Calculated properties

| compound | symmetry | method | remark | excess of the least direct gap over the band gap by DD-r2SCANH [eV] |
|---|---|---|---|---|
| trigonal BiAlWO6 | P3 | DD-r²SCANH with spin-orbit coupling | - | 0.43 |
| cubic Rb3BiO3 | P213 | DD-r²SCANH with spin-orbit coupling | - | 0.00 |
| Sb2OSe2 | C2/m | DD-r²SCANH with spin-orbit coupling | - | 0.10 |
| tetragonal Ba3SiO5 | I4/mcm | DD-r²SCANH with spin-orbit coupling | - | 0.03 |
| monoclinic Cd2InGaGe2N6 | P21 | DD-r²SCANH with spin-orbit coupling | - | 0.00 |
| monoclinic SrCa4O5 | C2/m | DD-r²SCANH with spin-orbit coupling | - | 0.32 |
| tetragonal K3TlNbO3F3 | P4mm | DD-r²SCANH with spin-orbit coupling | - | 0.87 |
| rhombohedral BeSnF6 | R-3 | DD-r²SCANH with spin-orbit coupling | - | 0.03 |
| monoclinic Ag2ZnSiO4 | Pc | DD-r²SCANH with spin-orbit coupling | - | 0.11 |
| tetragonal SmOI | P4/nmm | DD-r²SCANH | 4f levels left out | 0.25 |
| tetragonal ZnBe4Se5 | I-4 | DD-r²SCANH with spin-orbit coupling | - | 0.63 |
| orthorhombic LaNbO4 | Cmc21 | DD-r²SCANH with spin-orbit coupling | - | 0.18 |